compound, space group, system, functional, remark, ¹⁷⁷Hf isotropic hyperfine parameter a_iso [MHz], ¹⁷⁷Hf dipolar HFC A_dip (A∥ = A_iso + 2A_dip) [MHz]
orthorhombic hafnium(IV) oxide (HfO2), "Pca21, No. 29", "Sr–Y defect pair (Sr_Hf–Y_Hf), charge 0, spin 1/2, about C1 symmetry, nucleus: Hf with 7 O at 2.06 to 2.20 Å, 2.12 Å from the atom with the most spin", PBEsol on HSE06 geometries, "a lower, rearranged state exists; the electron may be partly the host's own; the isotropic part lacks core polarization", -16.8, 0.37